When Co₄PdSi₅ (#83) is calculated with SOGGA (remark: doubtful: it includes the strain energy of another functional's geometry), the formation energy per atom is -0.6 eV atom⁻¹.
We ran vdW-DF-cx on Sc₅Co₄In (#123) (remark: doubtful: it includes the strain energy of another functional's geometry) and found that its formation energy per atom is -0.4 eV atom⁻¹.
We ran PBEsol on InNi2Al (P4/mmm) and found that its formation energy per atom is -0.4 eV atom⁻¹.
When TiPtTe4 (P-3m1) is calculated with optB88-vdW (remark: doubtful: it includes the strain energy of another functional's geometry), the formation energy per atom is -0.5 eV atom⁻¹.
We ran r2SCAN on Mn₇S₂Te₅ (#160) and found that its formation energy per atom is -0.7 eV atom⁻¹.
When Pd2SnS6 (C2/m) is calculated with r2SCAN (remark: doubtful: it includes the strain energy of another functional's geometry), the formation energy per atom is -0.3 eV atom⁻¹.
We ran vdW-DF3-opt2 on Pd7Al3 (C2/m) (remark: doubtful: it includes the strain energy of another functional's geometry) and found that its formation energy per atom is -0.8 eV atom⁻¹.
We ran PBEsol on MgZr₃Ir₂NiIn₂ (#38) and found that its formation energy per atom is -0.6 eV atom⁻¹.
We ran RPA@r²SCAN on BS (P63mc) and found that its formation energy per atom is 0.4 eV atom⁻¹.
When Ag₂SbGaSe₄ (#40) is calculated with MACE-MPA-0 (machine-learned potential), the formation energy per atom is -0.2 eV atom⁻¹.
We ran optB88-vdW on Cu₂AlInO₄ (#166) (remark: doubtful: it includes the strain energy of another functional's geometry) and found that its formation energy per atom is -1.7 eV atom⁻¹.
When Y₅SiS₄ (#87) is calculated with BLYP, the formation energy per atom is -1.9 eV atom⁻¹.
When Pb₅Si₁₀C (#156) is calculated with SCAN (remark: doubtful: it includes the strain energy of another functional's geometry), the formation energy per atom is 0.5 eV atom⁻¹.
When CeBiO₂Te (#11) is calculated with r2SCAN (remark: doubtful: it includes the strain energy of another functional's geometry), the formation energy per atom is -2.0 eV atom⁻¹.
When SnH3Cl (Cmc21) is calculated with LDA (remark: doubtful: it includes the strain energy of another functional's geometry), the formation energy per atom is -0.2 eV atom⁻¹.
When Ge2Cd2S3Te (Cm) is calculated with PET-MAD-S 1.6 (machine-learned potential), the formation energy per atom is -0.4 eV atom⁻¹.
We ran PBEsol on Mg₂Sc₂Mn (#139) and found that its formation energy per atom is 0.0 eV atom⁻¹.
We ran HSE06 on RhNiCu₂Al₄ (#71) (remark: doubtful: it includes the strain energy of another functional's geometry) and found that its formation energy per atom is -0.6 eV atom⁻¹.
We ran PBEsol on PtTe₅ (#65) and found that its formation energy per atom is -0.2 eV atom⁻¹.
When magnesium indium selenide (MgIn₂Se₄) (#166) is calculated with r²SCAN+D3(BJ), the formation energy per atom is -0.9 eV atom⁻¹.
We ran LDA on Ge2Sn3ZnO6 (P4mm) (remark: doubtful: it includes the strain energy of another functional's geometry) and found that its formation energy per atom is -1.5 eV atom⁻¹.
When Y₅AgSe₈ (#82) is calculated with r2SCAN, the formation energy per atom is -1.9 eV atom⁻¹.
When C₆H₉BrN₂Se₂ (#15) is calculated with PBEsol+D3(BJ) (remark: doubtful: it includes the strain energy of another functional's geometry), the formation energy per atom is 0.0 eV atom⁻¹.
When Ti₄ZrS₁₀ (#164) is calculated with LDA (remark: doubtful: it includes the strain energy of another functional's geometry), the formation energy per atom is -1.5 eV atom⁻¹.